Simulation summary

| Formula | Space group | Theory | ΔE$_{f}$ [eV/atom] |
|---|---|---|---|
| RbCa2Cl5 | Immm | PET-MAD-S 1.6+D3(BJ) (machine-learned potential) | -2.71 |